First-principles data

cubic ordered NbW0.5Mo0.5(110) surface [F-43m], 6.8 Å thin film / MGGAC (remark: doubtful) / electronic DOS in a window of about ±0.2 eV centered on the Fermi energy: 0.948 states/eV per atom
monoclinic Ca2Pd6Sb(100) surface [C2/m], 19.0 Å thin film / GGA-PBEsol / electronic DOS in a window of about ±0.2 eV centered on the Fermi energy: 0.448 states/eV per atom
trigonal CoNi3Cu2(0001) surface [P-3m1], 12.2 Å thin film / r²SCAN / electronic DOS in a window of about ±0.2 eV centered on the Fermi energy: 0.994 states/eV per atom / spin polarization near the Fermi level: -60.71 % / largest local magnetic moment (spin contribution): 2.146 μ_B
RuPdGa2, film with its surfaces parallel to the (110) planes, approximately 9 Å thick, with Al on the outermost Ga sites / HSE / electronic DOS in a window of about ±0.2 eV centered on the Fermi energy: 0.284 states/eV per atom
tetragonal HfTiMoNi(110) surface [P4mm], 4.5 Å thin film / vdW-DF-C09 (remark: doubtful) / electronic DOS in a window of about ±0.2 eV centered on the Fermi energy: 1.176 states/eV per atom
TiMnIrZn [F-43m], (110) surface, 6.3 Å film / LDA (remark: doubtful) / electronic DOS in a window of about ±0.2 eV centered on the Fermi energy: 0.917 states/eV per atom / spin polarization near the Fermi level: -28.72 % / largest local magnetic moment (spin contribution): 3.386 μ_B
tetragonal ZrS (zirconium monosulfide) [P4/nmm], (100) slab, 5.4 Å thin film / LDA (remark: doubtful: the cell's symmetry or starting geometry may have kept it from a lower structure) / electronic DOS in a window of about ±0.2 eV centered on the Fermi energy: 1.030 states/eV per atom
CrNi5Zn4 [P4/mmm], (110) surface, 5.5 Å film / r2SCAN+rVV10 (remark: doubtful: the cells may be in different spin or electronic states, so their differences needn't come from the stated change) / electronic DOS in a window of about ±0.2 eV centered on the Fermi energy: 0.560 states/eV per atom
cubic Cu2P(111) surface [Fm-3m], 6.2 Å thin film / r²SCAN / electronic DOS in a window of about ±0.2 eV centered on the Fermi energy: 0.811 states/eV per atom
ZrMnPt2, film with its surfaces parallel to the (100) planes, approximately 8 Å thick, with Fe on the outermost Mn sites / HSE / electronic DOS in a window of about ±0.2 eV centered on the Fermi energy: 0.334 states/eV per atom / spin polarization near the Fermi level: 8.68 % / largest local magnetic moment (spin contribution): 4.191 μ_B
tetragonal NbSiSb(100) surface [P4/nmm], 9.1 Å thin film / r2SCAN+SOC / electronic DOS in a window of about ±0.2 eV centered on the Fermi energy: 0.504 states/eV per atom
monoclinic Pt7Sn3(100) surface [C2/m], 7.6 Å thin film / N12 / electronic DOS in a window of about ±0.2 eV centered on the Fermi energy: 0.494 states/eV per atom
ThPd2Ge2, (100) film, about 8 Å thick / SG4 / electronic DOS in a window of about ±0.2 eV centered on the Fermi energy: 0.751 states/eV per atom
MnAsSe, film with its surfaces parallel to the (001) planes, roughly 8 angstroms thick, using the ordered phase's crystallographic axes, outermost arsenic atoms replaced by phosphorus / HSE / electronic DOS in a window of about ±0.2 eV centered on the Fermi energy: 0.193 states/eV per atom / spin polarization near the Fermi level: 64.77 % / largest local magnetic moment (spin contribution): 3.772 μ_B
Zr2Nb2CN3 [R3m], (11-20) surface, 6.4 Å film / r²SCAN / electronic DOS in a window of about ±0.2 eV centered on the Fermi energy: 0.419 states/eV per atom
cubic Hf6Zr2N(111) surface [Fm-3m], 10.3 Å thin film / HSE / electronic DOS in a window of about ±0.2 eV centered on the Fermi energy: 0.938 states/eV per atom